a collision-limit estimate on ωB97M(2)//PBE0-D3(BJ) run on gas-phase reaction Mg(vinyl)Cl → MgCl + vinyl (remark: not checked against measurements) finished: log10 of an upper bound on the high-pressure rate constant in s⁻¹ at 200 °C = -14.4, log10 of an upper bound on the high-pressure rate constant in s⁻¹ at 300 °C = -8.8, log10 of an upper bound on the high-pressure rate constant in s⁻¹ at 400 °C = -4.8
a collision-limit estimate on PBE0-D3(BJ) run on gas-phase reaction [SrH2]2 → 2 SrH2 (remark: not checked against measurements) finished: log10 of an upper bound on the high-pressure rate constant in s⁻¹ at 200 °C = -8.6, log10 of an upper bound on the high-pressure rate constant in s⁻¹ at 300 °C = -4.1, log10 of an upper bound on the high-pressure rate constant in s⁻¹ at 400 °C = -0.9
a collision-limit estimate on CCSD(T)//PBE0-D3(BJ) run on the gas-phase reaction HfCl3(Me-amd) → HfCl2(Me-amd) + Cl, Me-amd: N,N'-dimethylacetamidinato (remark: not checked against measurements) finished: log10 of an upper bound on the high-pressure rate constant in s⁻¹ at 200 °C = -39.0, log10 of an upper bound on the high-pressure rate constant in s⁻¹ at 300 °C = -29.3, log10 of an upper bound on the high-pressure rate constant in s⁻¹ at 400 °C = -22.6
a collision-limit estimate on r²SCAN-D4//PBE0-D3(BJ) run on the gas-phase reaction GaF3 → GaF2 + F (remark: not checked against measurements) finished: log10 of an upper bound on the high-pressure rate constant in s⁻¹ at 200 °C = -36.6, log10 of an upper bound on the high-pressure rate constant in s⁻¹ at 300 °C = -27.2, log10 of an upper bound on the high-pressure rate constant in s⁻¹ at 400 °C = -20.6